Sc<sub>3</sub>Pd<sub>5</sub>Ag (P6<sub>3</sub>/mcm, #193) / DFT (r2SCAN) / 3d-projected electron count per Sc site in the occupied bands 1.7 / occupied Sc 3d band centre relative to E<sub>F</sub> -2.79 eV / 4d-projected electron count per Pd site in the occupied bands 9.3 / occupied Pd 4d band centre relative to E<sub>F</sub> -3.41 eV / 4d-projected electron count per Ag site in the occupied bands 9.8 / occupied Ag 4d band centre relative to E<sub>F</sub> -5.13 eV
MnZrTaO<sub>6</sub> (P4<sub>2</sub>nm, #102) / r2SCAN+U / 2p-projected electron count per O site in the occupied bands 4.9 / O 2p-band center vs. VBM (occupied states) -3.41 eV
La<sub>2</sub>UN<sub>4</sub> (Pbam, #55) / DFT (r2SCAN) / 5f-projected electron count per U site in the occupied bands 2.6 / U 5f-band center vs. VBM (occupied states) -1.26 eV / 2p-projected electron count per N site in the occupied bands 3.8 / N 2p-band center vs. VBM (occupied states) -1.80 eV
AcGaAlH (P3m1, #156) / DFT (r2SCAN) / 6d-projected electron count per Ac site in the occupied bands 2.1 / Ac 6d-band center vs. VBM (occupied states) -2.90 eV / 5f-projected electron count per Ac site in the occupied bands 0.4 / Ac 5f-band center vs. VBM (occupied states) -2.99 eV / 4s-projected electron count per Ga site in the occupied bands 1.0 / Ga 4s-band center vs. VBM (occupied states) -6.67 eV
Ba<sub>2</sub>CeThS<sub>6</sub> (P2<sub>1</sub>/c, #14) / r2SCAN+rVV10 / 5p-projected electron count per Ba site in the occupied bands 6.0 / Ba 5p-band center vs. VBM (occupied states) -11.68 eV / 5d-projected electron count per Ce site in the occupied bands 2.2 / 4f-projected electron count per Ce site in the occupied bands 1.0 / Ce 4f-band center vs. VBM (occupied states) -0.64 eV / 6d-projected electron count per Th site in the occupied bands 2.3
LiBa<sub>2</sub>Cu<sub>3</sub>Sb<sub>4</sub> (P-4m2, #115) / DFT (r2SCAN) / 5p-projected electron count per Ba site in the occupied bands 6.0 / occupied Ba 5p band centre relative to E<sub>F</sub> -13.46 eV / 3d-projected electron count per Cu site in the occupied bands 9.8 / occupied Cu 3d band centre relative to E<sub>F</sub> -2.84 eV / 5s-projected electron count per Sb site in the occupied bands 1.8 / occupied Sb 5s band centre relative to E<sub>F</sub> -9.14 eV
TmRh4B4 (P42/nmc) / DFT (r2SCAN) / 5d-projected electron count per Tm site in the occupied bands 1.9 / occupied Tm 5d band centre relative to E<sub>F</sub> -3.70 eV / 4d-projected electron count per Rh site in the occupied bands 8.1 / occupied Rh 4d band centre relative to E<sub>F</sub> -3.64 eV / 2p-projected electron count per B site in the occupied bands 2.4 / occupied B 2p band centre relative to E<sub>F</sub> -4.85 eV
cubic perovskite BaGeO<sub>3</sub> / DFT (r2SCAN) / 2p-projected electron count per O site in the occupied bands 5.2 / occupied O 2p band centre relative to E<sub>F</sub> -2.05 eV
Rb<sub>2</sub>SrThS<sub>4</sub> (P2/m, #10) / r2SCAN+rVV10 / 4p-projected electron count per Rb site in the occupied bands 6.0 / Rb 4p-band center vs. VBM (occupied states) -10.01 eV / 6d-projected electron count per Th site in the occupied bands 2.2 / 5f-projected electron count per Th site in the occupied bands 0.6 / Th 5f-band center vs. VBM (occupied states) -0.83 eV / 3p-projected electron count per S site in the occupied bands 5.1
Ta<sub>2</sub>MoPt (P4/mmm, #123) / DFT (r2SCAN) / 5d-projected electron count per Ta site in the occupied bands 3.8 / occupied Ta 5d band centre relative to E<sub>F</sub> -2.97 eV / 4d-projected electron count per Mo site in the occupied bands 5.4 / occupied Mo 4d band centre relative to E<sub>F</sub> -2.50 eV / 5d-projected electron count per Pt site in the occupied bands 8.7 / occupied Pt 5d band centre relative to E<sub>F</sub> -4.68 eV
Ho<sub>2</sub>Te<sub>4</sub>O<sub>11</sub> (C2/c, #15) / DFT (r2SCAN) / 5d-projected electron count per Ho site in the occupied bands 1.2 / Ho 5d-band center vs. VBM (occupied states) -3.39 eV / 5s-projected electron count per Te site in the occupied bands 1.3 / Te 5s-band center vs. VBM (occupied states) -8.09 eV / 5p-projected electron count per Te site in the occupied bands 1.9 / Te 5p-band center vs. VBM (occupied states) -4.31 eV
BaLa<sub>4</sub>Te<sub>5</sub> (C2/m, #12) / r2SCAN+rVV10 / 5p-projected electron count per Ba site in the occupied bands 6.0 / occupied Ba 5p band centre relative to E<sub>F</sub> -14.51 eV / 5d-projected electron count per La site in the occupied bands 2.2 / 4f-projected electron count per La site in the occupied bands 0.2 / occupied La 4f band centre relative to E<sub>F</sub> -2.09 eV / 5s-projected electron count per Te site in the occupied bands 1.6
Eu<sub>2</sub>Si<sub>2</sub>O<sub>7</sub> (P2<sub>1</sub>/c, #14) / DFT (r2SCAN) / 2p-projected electron count per O site in the occupied bands 5.0 / O 2p-band center vs. VBM (occupied states) -2.65 eV
Zn<sub>2</sub>AsCl (I-42d, #122) / DFT (r2SCAN) / 3p-projected electron count per Cl site in the occupied bands 5.7 / Cl 3p-band center vs. VBM (occupied states) -4.04 eV
CrHf<sub>3</sub>Te<sub>8</sub> (R-3m, #166) / r2SCAN+rVV10 / 3d-projected electron count per Cr site in the occupied bands 4.9 / occupied Cr 3d band centre relative to E<sub>F</sub> -1.94 eV / 5d-projected electron count per Hf site in the occupied bands 2.8 / 5s-projected electron count per Te site in the occupied bands 1.8 / occupied Te 5s band centre relative to E<sub>F</sub> -10.82 eV / 5p-projected electron count per Te site in the occupied bands 4.4
Cm3Re2O10 (C2/m) / DFT (r2SCAN) / 2p-projected electron count per O site in the occupied bands 4.8 / O 2p-band center vs. VBM (occupied states) -4.26 eV